DFT results

## AlSb (dopant: Zn, doping density: 10^18.5/cm³, growth: 520 °C at anion share 0.6)
r²SCAN results
log₁₀ of the hole density in cm⁻³: 18.45
E_A − E_V: 0.0334 eV
supersaturation of the dopant: -0.561 eV

## Al2Ga2Pt3Pd in #4
r²SCAN results
computed VBM–CBM gap: 0.00 eV

## CeMg2Si2-type Pd2BaAs2, (113) facet
r²SCAN results
surface energy: 0.71 J/m^2

## W2Tb2Si2C in #12, (001) facet
GGA-PBE results
ΔE_ads of H* (GGA-PBE): -0.79 eV
ΔE_ads of N* (GGA-PBE): -0.96 eV
hydrogen adsorption energy minus nitrogen adsorption energy at the PBE level: 0.17 eV